r²SCAN+U+rVV10 gives Cl₈MnTl₆ (space group Fm3̄m, #225) a mean Bader effective charge QB of Tl of 0.74 e, a mean Bader effective charge QB of Mn of 1.46 e and a mean Bader effective charge QB of Cl of -0.74 e. r²SCAN predicts that Ga₃LaPt (space group I4̄m2, #119) has a mean Bader effective charge QB of La of 1.53 e, a mean Bader effective charge QB of Pt of -1.29 e and a mean Bader effective charge QB of Ga of -0.08 e. r²SCAN+rVV10 gives GeSb₂Sr₅ (space group Pnma, #62) a mean Bader effective charge QB of Sr of 1.33 e, a mean Bader effective charge QB of Ge of -2.44 e and a mean Bader effective charge QB of Sb of -2.10 e. r²SCAN gives AlCCo₂La₂ (space group Immm, #71) a mean Bader effective charge QB of La of 1.42 e, a mean Bader effective charge QB of Co of -1.16 e, a mean Bader effective charge QB of Al of 0.87 e and a mean Bader effective charge QB of C of -1.38 e. r²SCAN predicts that InRhY (space group P6̄2m, #189) has a mean Bader effective charge QB of Y of 1.66 e, a mean Bader effective charge QB of Rh of -1.56 e and a mean Bader effective charge QB of In of -0.11 e. r²SCAN+rVV10 predicts that AsCaMgSbSr (space group Cmc2₁, #36) has a mean Bader effective charge QB of Sr of 1.44 e, a mean Bader effective charge QB of Ca of 1.40 e, a mean Bader effective charge QB of Mg of 1.54 e, a mean Bader effective charge QB of Sb of -2.17 e and a mean Bader effective charge QB of As of -2.20 e. r²SCAN gives CaIn₃La₁₂ (space group P4/mmm, #123) a mean Bader effective charge QB of Ca of 0.96 e, a mean Bader effective charge QB of La of 0.35 e and a mean Bader effective charge QB of In of -1.71 e. r²SCAN+rVV10 gives rubidium hydrogen sulfide (RbSH) (space group P2₁/m, #11) a mean Bader effective charge QB of Rb of 0.82 e, a mean Bader effective charge QB of H of -0.12 e and a mean Bader effective charge QB of S of -0.70 e. r²SCAN gives Al₃Ca₂Zn₅ (space group P4̄m2, #115) a mean Bader effective charge QB of Ca of 1.38 e, a mean Bader effective charge QB of Zn of -0.57 e and a mean Bader effective charge QB of Al of 0.03 e. r²SCAN predicts that In₅Pt₂Sr (space group Immm, #71) has a mean Bader effective charge QB of Sr of 1.45 e, a mean Bader effective charge QB of Pt of -1.43 e and a mean Bader effective charge QB of In of 0.28 e. r²SCAN gives O₄PrSb (space group P2₁/c, #14) a mean Bader effective charge QB of Pr of 2.31 e, a mean Bader effective charge QB of Sb of 3.04 e and a mean Bader effective charge QB of O of -1.34 e. r²SCAN gives Ca₂Ga₄MgPd₃ (space group P4̄m2, #115) a mean Bader effective charge QB of Ca of 1.41 e, a mean Bader effective charge QB of Mg of 1.50 e, a mean Bader effective charge QB of Pd of -1.18 e and a mean Bader effective charge QB of Ga of -0.20 e.